## Zr-Au-Cu-In compound ZrAuCuIn in F-43m
DFT-PBEsol results
incompressibility: 138 GPa

## CoCuAg8 in Cmmm
r²SCAN+rVV10 results
remark: not the ground state
density of electronic states g(E) within roughly 0.2 eV on either side of the Fermi level: 0.266 states/eV per atom
spin polarization P close to the Fermi level: -3.75 %
largest on-site spin moment: 2.004 Bohr magnetons

## boron antimonide in P4_2/mnm
DFT-r2SCAN results
volume: 19.1 Å^3/atom

## LaAgZnAs2 in P3m1, on the lattice of LaAgZnP2
DFT-HSE06 results
calculated lowest direct bandgap: 1.018 eV

## Ti-Ag-Al compound Ti5AgAl4 in P4/mmm
r²SCAN+rVV10 results
calculated band gap E_g: 0.00 eV

## KLi2SeCl in I4mm
SCAN+rVV10 results
E_f: -1.69 eV atom⁻¹

## GeSi7C2 in R3m, P = 2 GPa
GFN1-xTB (tight binding) results
density of electronic states g(E) within roughly 0.2 eV on either side of the Fermi level: 0.069 states/eV per atom

## PbHg3S2Te2 in Amm2
DFT-r2SCAN results
E_f: -0.24 eV atom⁻¹

## gallium silicide Ga4Si in I4/m
DFT (LDA) results
calculated band gap E_g: 0.00 eV

## L12 VRh3, -1.2% uniaxial strain parallel to [001]
DFT-HSE06 results
calculated band gap E_g: 0.00 eV

## TaV2Ru in F-43m
rMS-RPBEl results
density of electronic states g(E) within roughly 0.2 eV on either side of the Fermi level: 0.652 states/eV per atom
avg. Fermi velocity v_F: 4.404 10⁵ m/s

## sodium tetrathiotantalate in P-43m
PET-MAD-S 1.6 (machine-learned potential) results
incompressibility: 10 GPa